Simulation summary

HfPd5 intermetallic [Cmmm, no. 65] by r2SCAN => density of states within about 0.2 eV of the Fermi level 0.353 states/eV per atom
ZrHfNbN3 (zirconium hafnium niobium nitride) [P3m1, no. 156], ε_biax = -0.75% in the (0001) plane by optPBE-vdW => density of states within about 0.2 eV of the Fermi level 0.359 states/eV per atom, energy relative to the unstrained cell 1.858 meV/atom, mean in-plane stress, positive in tension -3.274 GPa
Ti6ZnSn intermetallic [Pm-3, no. 200] by SCAN => density of states within about 0.2 eV of the Fermi level 1.108 states/eV per atom
CaIrMnSi2 (calcium iridium manganese silicide) [I-4m2, no. 119] by optB88-vdW => density of states within about 0.2 eV of the Fermi level 0.543 states/eV per atom, spin polarisation near the Fermi level -40.07 %, largest spin moment on one atom 2.375 μB
CaCu2Sn2 [C2/m] by HSEsol+SOC => density of states within about 0.2 eV of the Fermi level 0.271 states/eV per atom
Ti2WNi [Fm-3m], +0.5% uniaxial strain along [001] by HSE06 => density of states within about 0.2 eV of the Fermi level 0.307 states/eV per atom, mean Fermi velocity 3.891 10⁵ m/s, energy relative to the unstrained cell 0.271 meV/atom, uniaxial stress, positive in tension 1.260 GPa
HfNi5 intermetallic [Cmmm, no. 65] by LDA (remark: doubtful: the average over energy may be far from the value at the Fermi level itself, and can even change the other way) => density of states within about 0.2 eV of the Fermi level 1.017 states/eV per atom
Ga3AlAs3Bi [R3m] by TASK => density of states within about 0.2 eV of the Fermi level 0.020 states/eV per atom
SrPt3Ag2 intermetallic [P6/mmm, no. 191] by OFR2 => density of states within about 0.2 eV of the Fermi level 0.343 states/eV per atom
YAgZnAl2 [I4mm], on the lattice of YCuZnAl2 by HSE12s => density of states within about 0.2 eV of the Fermi level 0.336 states/eV per atom
Pt4Ag intermetallic [I4/m, no. 87], with the lattice vectors of Pt4Cu by r²SCAN+D3(BJ) => density of states within about 0.2 eV of the Fermi level 1.147 states/eV per atom
LaRh3Al2 intermetallic [P6/mmm, no. 191] by HSE12s+SOC => density of states within about 0.2 eV of the Fermi level 0.443 states/eV per atom